First-principles data

Compound & Space group & Case & Functional & Remark & Result \\
\hline
amorphous Si3N4 with surface densities of 4.3 NH2 and 4.3 NH per nm² & - & reaction C2F3O2* + H2O → CF3COOH + OH* at a full inhibitor layer of CF3COOH (bound by CF3COOH + NH2* → C2O2F3* + NH3; 3.4 per nm²), 1.16 nm² of surface per supercell & rev-vdW-DF2//r²SCAN+rVV10 & r2SCAN+rVV10 missed its lab check on layers' densities and losses; a higher saddle may lie on the way; its edge-sharing tetrahedra may be unusually reactive; one patch of a glass that a learned potential made; the slab has a lower form & activation barrier (from the adsorbed state) 0.74 eV; transition-state energy (relative to the separated reactants) 0.17 eV \\
fluorinated α-Al2O3 (0001) surface with an F coverage of 15.3 nm⁻² & - & reaction Al* + 3 F* + SiH4(g) → Al vacancy + AlHF2(g) + SiH3F(g) at a top Al atom (originally bonded to 3 O and 3 F), periodic surface cell, 1.37 nm² in area & HSE06-D3(BJ)//r²SCAN+rVV10 & r2SCAN+rVV10 missed its lab check on which materials etch & overall reaction energy per atom removed 5.05 eV \\
amorphous Ga2O3 & - & O atom (bonded to 3 Ga; 2.88 Å from the defect) at an O vacancy (charge 0; the missing O was bonded to 3 Ga; nearest metals Ga at 1.5 Å, Ga at 1.6 Å, Ga at 2.2 Å, Ga at 3.4 Å and Ga at 3.5 Å) & DFT (r2SCAN) & not checked against measurements; a learned potential made the glass; with the core hole its sign may differ & initial-state O 1s binding-energy shift (relative to its element's mean in the defect-free film) 0.12 eV; initial-state O 1s binding-energy shift (relative to the same atom without the defect) -0.40 eV \\
a-HfO2 with OH coverage of 6.7 nm⁻² & - & surface Hf atom (bonded to 6 O, and to C of the adsorbate; 1.4 Å below the adsorbate-free surface's top heavy atom) beside intact adsorbed AlMe3, adsorbed at a surface density of 0.84 × 10¹⁴ per cm² & r²SCAN on r²SCAN+rVV10 geometries & one small patch, and a learned potential made the glass; a bond of the surface opens & Bader charge of Hf (ground state) 2.65 e; Bader charge of Hf (with the core hole, counting its charge) 2.76 e \\
Sb substituting for Si at the coincidence interface of Si-terminated CoSi2(111) with N-terminated WC-type TaN(0001) & - & substituting for Si 3.6 Å from the interface plane, one solute atom per 0.86 nm², matched at 7:12 surface cells, rotated by 10.9°, TaN strained by -2.2% and -2.2% & DFT (r2SCAN) & not checked against measurements; an idealized interface, with no sites tried inside the TaN; a lower structure may exist; the clean interface may be only metastable & segregation energy from a substitutional site in bulk CoSi2 (negative if bound) -0.10 eV \\
dissociation of gaseous (LiBr)2 into its monomers & - & - & r²SCAN-D4//ωB97X-D3(BJ) & not checked against measurements & bond dissociation energy at 0 K 2.02 eV \\
Ir(acac)(CO)2 adsorbed on Si-terminated IrSi(011) (axes b < a < c) & - & acac: acetylacetonate & r²SCAN+rVV10//rev-vdW-DF2 & the same calculation in rev-vdW-DF2 missed its lab check & adsorption energy (negative if bound) -3.34 eV; formation energy (against Ir(s), CH4(g), H2O(g) and H2(g)) 7.66 eV \\
rutile magnesium fluoride & - & S replacing F (S_F) & DD-RSH-CAM & - & distance from the S atom to its nearest neighbour, F (charge +5) 1.51 Å; displacement of the S atom from the lattice site (charge +5) 1.75 Å; distance from the S atom to its nearest neighbour, F (charge +4) 1.52 Å; displacement of the S atom from the lattice site (charge +4) 1.59 Å; distance from the S atom to its nearest neighbour, F (charge +3) 1.56 Å; displacement of the S atom from the lattice site (charge +3) 1.55 Å \\
reaction TiCpCl3(g) + 7/2 SiH3N(CH3)2(g) → TiSi2(s) + 7/2 CH3NCH2(g) + 3/2 SiCl2(g) + 5/2 C2H4(g) + 9/2 H2(g) & - & - & RPBE//rev-vdW-DF2 & this method missed its lab check, putting depositions too far uphill & electronic reaction energy 6.44 eV; reaction free energy with each gas at 1 bar (200 °C) 0.97 eV; reaction free energy with each gas at 1 bar (300 °C) -0.05 eV; reaction free energy with each gas at 1 bar (400 °C) -1.07 eV \\
hcp Ru asymmetric 70° GB (10 -6 -4 1)/(8 -6 -2 -9) with interstitial S & - & stability rank 69 (of 76 sites, from the most stable down) by ML interatomic potential, 0.99 solute atoms per nm² of area & LAK + Landauer transport & the same calculation in r2SCAN missed its lab check on pure metals' clean boundaries & specific resistance added to the clean boundary's 0.134 fΩ m²; specific resistance 0.899 fΩ m²; mean electron reflection probability (incident from the (10 -6 -4 1) grain) 56.0 %; mean electron reflection probability (incident from the (8 -6 -2 -9) grain) 61.3 %; Landauer conductance per area 0.6527 ×10¹⁵ S/m² \\
germanium & - & Bi on a lattice site (Bi_Ge), q = +1 & DFT (PBEsol) & the host's gap nearly or wholly closes in this functional & stretching force constant between Bi and Ge (the 4 nearest Ge) 6.2 eV/Å² \\
an isolated pair of neutral Se and Rb atoms & - & lowest electronic state found, relative to the separate atoms & scalar-relativistic r²SCAN & not checked against measurements & interaction energy (1.3 Å apart) 50.38 eV; interaction energy (1.4 Å apart) 34.08 eV; interaction energy (1.5 Å apart) 23.25 eV; interaction energy (1.6 Å apart) 15.98 eV; interaction energy (1.8 Å apart) 6.952 eV; interaction energy (2 Å apart) 2.240 eV \\
adsorbate-free TiN(100) & - & ordered monolayer of the phosphonic acid C4H11O3P (R-PO(OH)2 → RPO3H* + ½ H2, R = butyl) & optB88-vdW on rev-vdW-DF2 geometries & this kind of calculation missed its lab check & packing density with the lowest energy per molecule (out of 3.2, 3.74 and 4.48) 4.48 molecules/nm² \\
As in place of one Nb atom in the top plane of the Nb(110) surface & - & - & r²SCAN+rVV10 on rescaled rev-vdW-DF2 geometries & the same calculation in rev-vdW-DF2 missed its lab check on pure metals & substitution energy (As taken from gaseous AsH3 minus 3/2 H2, Nb returned to solid Nb) -2.84 eV; segregation energy (from the like site 4.6 Å deep, negative if this site is favored) -0.87 eV \\
capacitor at V = 0 (film: wurtzite Al0.75Y0.25N (0001), both electrodes: NiSi2 (111) with Si termination) & - & 8 cation planes thick, ordered alloy with zigzag chains of the rarer cation, fluorite-type NiSi2 strained to fit the film, abrupt single-domain model & RPBE on r²SCAN+rVV10 geometries & not checked against measurements & out-of-plane electric field in the film (negative if it opposes the polarization) -1.8 MV/cm \\
isolated neutral Sr–I atom pair & - & in the lowest electronic state located & scalar-relativistic r²SCAN & - & highest occupied orbital energy (0.8 Å apart) -3.00 eV; highest occupied orbital energy (0.9 Å apart) -2.77 eV; highest occupied orbital energy (1 Å apart) -2.46 eV; highest occupied orbital energy (1.1 Å apart) -3.12 eV; highest occupied orbital energy (1.2 Å apart) -3.26 eV; highest occupied orbital energy (1.3 Å apart) -3.12 eV \\
Zr2Al & I4/mcm, tetragonal & (101) single crystal, in-plane transport perpendicular to [11-1], fully diffuse surface scattering (p = 0) & r²SCAN + a Boltzmann size-effect model & not checked against measurements; its bulk resistivity comes from a calculation that missed its lab check & thin-film resistivity at 295 K (5 nm thick) 65.4 μΩ cm; thin-film resistivity at 295 K (10 nm thick) 56.8 μΩ cm; thin-film resistivity at 295 K (20 nm thick) 52.8 μΩ cm \\
the aqueous cleavage of the W-O bond of WO2(OH)-OWO2OH (a cluster model of WO3) by HF2⁻ & - & 3 further explicit waters, etchant at 1 mol/L, a path on which the metal first binds the new group & ωB97M-V/SMD//B3LYP-D4 & this method missed its lab check; the change with temperature is unreliable; rough, as its top isn't a saddle; the metal has fewer neighbors than in many solids, so may react far more easily than its film; the metal may hold too few waters; ωB97M-V's barriers on metals are below measured ones; forms with a further bridge, which can be much lower, were left out & Gibbs energy barrier at 80 °C (largest rise from the reactants or any minimum reached first) 36.8 kJ/mol; log10 of the Eyring rate per bond in s⁻¹ (80 °C, 1 mol/L of etchant) 7.4 \\
gas-phase reaction Nb(nPr)F4 → NbF4 + nPr & - & - & ωB97M(2)//PBE0-D3(BJ) & not checked against measurements & bond dissociation enthalpy at 298 K 224.9 kJ/mol \\
yttrium-doped GaN, hexagonal BN-like polymorph with planarity enforced, 25% cation-site doping & - & zero stress, one Ga36Y12N48 special quasirandom structure (SQS) & HSE06 on r²SCAN+rVV10 geometries & this method missed its lab check & calculated band gap (counting any defect levels) 2.24 eV \\
gaseous Fe(acac)2 & - & acac: acetylacetonato & ωB97M(2)//PBE0-D3(BJ) & - & energy of the triplet relative to the quintet 29.8 kJ/mol \\
MoCl5* + Zn* → MoCl4* + ZnCl* on Mo(110) & - & - & rev-vdW-DF2 & this method puts whole depositions too far uphill & reaction energy (each species adsorbed separately) -0.72 eV \\
slab model of the orthorhombic Pca21 Hf0.5Zr0.5O2 (001) surface (free-standing, 2 cation layers) & - & each surface loses 2 O per 26 Å² cell and gains 2 F per atom lost, polar direction c, Hf and Zr ordered in alternate layers, face polarities refer to the film as cut & r²SCAN+rVV10 & not checked against measurements; the film left that phase as it relaxed, and what it became depends on the search & spacing between cation layers 1 and 2 (counted from the polarization's positive face) 2.813 Å \\
amorphous SiO2 slab carrying 4.1 F atoms per nm² of surface & - & etch step (*O)2SiF2 + HF(g) + NH3(g) → (*O)SiF3 + *OH + NH3(g) (HF breaking the Si-O back bond, with NH3 as the proton's relay), site: Si, initial bonds: F 1.56 Å, F 1.58 Å, O 1.60 Å, O 1.61 Å, bond broken: 1.61 Å, cell area: 1.45 nm² & rev-vdW-DF2//r²SCAN+rVV10 & r2SCAN+rVV10 missed its lab check on barriers; a barrierless path may exist; a higher saddle may lie on the way; one patch of a glass that a learned potential made; one site of one small amorphous model; the saddle covers only a later part of the step; the surface is metastable, as it has a lower form & transition-state energy (relative to the separated reactants) -1.02 eV \\
InGaZnO4 & P2/m & Si on Ga's site next to interstitial O, Ga and Zn ordered in rows, charge -1, on the O site with 2 Ga at 1.89 to 1.90 Å and 2 Zn at 1.99 to 2.34 Å, atom: Si with 5 O at 1.66 to 1.87 Å, part of the defect & DFT (r2SCAN) & - & Bader charge of Si (ground state) 3.22 e \\
a-InGaZnO (In:Ga:Zn = 2:1:1) & - & Ga atom (bonded to 4 O; 2.41 Å from the defect) at interstitial H (charge +1; as a hydroxyl; nearest metals Ga at 2.4 Å, In at 2.5 Å, Zn at 2.6 Å, In at 2.6 Å and Zn at 3.0 Å) & HSE06 on r²SCAN geometries & such values missed their lab check; a learned potential made the glass & quadrupole coupling C_Q of ⁷¹Ga 11.1 MHz \\
gas-phase ligand-exchange reaction MoOCl3 + BH3 → MoH(O)Cl2 + BH2Cl & - & - & PBE0-D3(BJ)//ωB97X-D3(BJ) & not checked against measurements & transition-state enthalpy at 298 K (relative to the separated reactants, doublet path, step 2 of 2) -83.8 kJ/mol \\
CCHCHCCHC* dissociation into CCHCHC* and CHC* on Rh(111) & - & - & r²SCAN+rVV10//rev-vdW-DF2 & not checked against measurements; the slab's lower magnetic state isn't used & reaction energy (each species adsorbed separately) 0.19 eV \\
gaseous GaMe(OMe)2 & - & name: dimethoxo(methyl)gallium & PBE0-D3(BJ)//ωB97X-D3(BJ) & not checked against measurements & vertical ionization energy 9.33 eV; adiabatic ionization energy (the cation is rearranged) 8.41 eV; adiabatic electron affinity 0.34 eV; anion vertical detachment energy 1.44 eV \\
dissociative electron attachment to gas-phase La(SiH3)Cl2 producing LaCl2⁻ and SiH3 & - & - & B2GP-PLYP-D3(BJ)//ωB97X-D3(BJ) & not checked against measurements & thermochemical threshold energy at 0 K 1.05 eV \\
oxygen vacancy with incorporated nitrogen near the interface between amorphous HfO2 and the amorphous InGa3Zn2O8 beneath it & - & 0.1 angstroms inside the HfO2 (amorphous) from interface 2 & hybrid DFT (HSE06) & one site in one model; this method missed its lab check & isotropic N-14 hyperfine coupling of the atom with the most spin (charge state +3) 22.7 MHz \\
gas-phase dissociation n-C5H12 → CH3CH2CHCH2CH3 + H & - & parent molecule: pentane & CCSD(T)//ωB97X-D3(BJ) & not checked against measurements & bond dissociation energy at 0 K 4.19 eV \\